First-principles data

Q: What does GGA-PBEsol give for ZrSi2 (space group Cmcm) (r2SCAN structure, axes c < a < b)?
A: The v_F (Fermi-surface average) is 6.40 ×10⁵ m/s.

Task: estimate the r2SCAN + spin-orbit coupling result for jacutingaite (HgPt₂Se₃) (relaxed using the r2SCAN functional).
Answer: v_F (Fermi-surface average) 4.91 ×10⁵ m/s

Task: estimate the r2SCAN + spin-orbit coupling result for LuNiSi₂ (space group No. 63) (crystal structure from r2SCAN, cell edges a, c, b in order of increasing length).
Answer: v_F (Fermi-surface average) 7.01 ×10⁵ m/s

Q: What does r2SCAN + spin-orbit coupling give for Lu4Ru7Ge6 (space group Im-3m) (r2SCAN structure)?
A: The v_F (Fermi-surface average) is 2.39 ×10⁵ m/s.

Q: What does LAK give for NiSb₃ (space group No. 204) (relaxed using the r2SCAN functional)?
A: The v_F (Fermi-surface average) is 5.15 ×10⁵ m/s.

Q: What does r2SCAN + spin-orbit coupling give for Cu3Au-type Pt₃In (relaxed using the r2SCAN functional)?
A: The v_F (Fermi-surface average) is 3.94 ×10⁵ m/s.

Q: What does HSE06 give for Ti₂Pd₃ (space group No. 63) (DFT structure at the r2SCAN level, a axis longest and c shortest)?
A: The v_F (Fermi-surface average) is 4.04 ×10⁵ m/s.

Task: estimate the LAK result for TaNiB (space group No. 63) (r2SCAN-relaxed structure, c < a < b).
Answer: v_F (Fermi-surface average) 4.49 ×10⁵ m/s

Task: estimate the LAK result for Ir₃Ge₇ (space group No. 229) (relaxed using the r2SCAN functional) (remark: its Fermi surface is small, so slight doping could change this greatly).
Answer: v_F (Fermi-surface average) 3.69 ×10⁵ m/s

Q: What does HSE06 give for HfRuSi (space group Ima2) (r2SCAN structure, axes c < a < b)?
A: The v_F (Fermi-surface average) is 4.42 ×10⁵ m/s.

Q: What does LAK give for LaCoSi3 (space group I4mm) (r2SCAN structure)?
A: The v_F (Fermi-surface average) is 5.55 ×10⁵ m/s.

Task: estimate the r2SCAN + spin-orbit coupling result for SrCd₂Ge₂ (space group No. 139) (relaxed using the r2SCAN functional).
Answer: v_F (Fermi-surface average) 6.34 ×10⁵ m/s

Task: estimate the r²SCAN result for LuZnSn₂ (space group No. 129) (relaxed using the r2SCAN functional).
Answer: v_F (Fermi-surface average) 8.95 ×10⁵ m/s

Q: What does r2SCAN + spin-orbit coupling give for orthorhombic BaNi₂P₄ (r²SCAN geometry, a < b < c setting)?
A: The v_F (Fermi-surface average) is 5.73 ×10⁵ m/s.

Task: estimate the r²SCAN result for YRh₃ (space group No. 194) (relaxed using the r2SCAN functional).
Answer: v_F (Fermi-surface average) 3.81 ×10⁵ m/s

Q: What does LAK give for Lu4C7 (space group P21/c) (r2SCAN structure, axes a < c < b) (remark: its Fermi surface is small, so slight doping could change this greatly; it has a gap, or nearly one, in some functional, so may be no metal)?
A: The v_F (Fermi-surface average) is 3.39 ×10⁵ m/s.

Q: What does LAK give for Lu₃Cu₃Ga₈ (space group No. 71) (r²SCAN geometry, a < b < c setting)?
A: The v_F (Fermi-surface average) is 5.33 ×10⁵ m/s.

Task: estimate the LAK result for cementite-type Pd₃Si (r2SCAN-relaxed structure, c < a < b).
Answer: v_F (Fermi-surface average) 4.75 ×10⁵ m/s

Task: estimate the r2SCAN + spin-orbit coupling result for Ta₂Be (space group No. 140) (relaxed using the r2SCAN functional).
Answer: v_F (Fermi-surface average) 4.19 ×10⁵ m/s

Task: estimate the r²SCAN result for Li2AuBi (space group F-43m) (r2SCAN structure) (remark: the lattice has imaginary phonons at 295 K in one or more functionals).
Answer: v_F (Fermi-surface average) 9.69 ×10⁵ m/s

Q: What does LAK give for Y2RhSi3 (space group P63/mmc) (r2SCAN structure)?
A: The v_F (Fermi-surface average) is 5.15 ×10⁵ m/s.

Task: estimate the r²SCAN result for TaNi₂TeSe (space group No. 62) (structure optimized with r2SCAN, axes chosen so that c > a > b) (remark: without dispersion, so weakly bound layers or chains may lie too far apart).
Answer: v_F (Fermi-surface average) 3.63 ×10⁵ m/s

Q: What does GGA-PBEsol give for CsCl-type LaAg (space group No. 221) (relaxed using the r2SCAN functional) (remark: the lattice has imaginary phonons at 295 K in one or more functionals)?
A: The v_F (Fermi-surface average) is 5.46 ×10⁵ m/s.

Task: estimate the LAK result for MgNi6Ge6 (space group P6/mmm) (r2SCAN structure).
Answer: v_F (Fermi-surface average) 4.19 ×10⁵ m/s